[DD-RSH-CAM] La2Sn2O7 (Fd-3m), Si substituting for O (next to 2 Sn), 1 in 28: calculated largest energy gap near the Fermi level = 2.626 eV, calculated ε(lowest unoccupied) − ε(highest occupied) = 2.626 eV [observed: undoped La2Sn2O7 (pyrochlore, Fd-3m): band gap 4.3 eV]
[r2SCAN] K2Sn3Te5 (C2/m), (010) surface, 9.0 Å film: calculated direct band gap = 0.271 eV
[r2SCAN+rVV10] Mg3PdAu (Cmcm): calculated band gap = 0.00 eV
[BEEF-vdW] ordered In1.5Ga1.5Se4 (R-3m), point defect S_Se (next to 2 Ga and 2 In), substituted fraction x = 1/16 (remark: doubtful: it includes the strain energy of another functional's geometry): energy of substitution = -0.14 eV
[EV93] KUF6(11-20) surface (R-3), 11.5 Å thick: net magnetic moment μ = 0.12 μB per atom
[r2SCAN] WInO4(010) surface (Cmmm), 7.0 Å thick: specific surface energy = 0.78 J/m2
[r2SCAN] Ta5Ru3 (P4/mmm), point defect Hf_Ta (site 3 of 3), substituted fraction x = 1/20: electronic density of states near the Fermi level (within about 0.4 eV) = 0.850 states/eV per atom
[GW (G₀W₀@r2SCAN)] CsNaHgTe2 (I-4m2): calculated direct band gap = 1.361 eV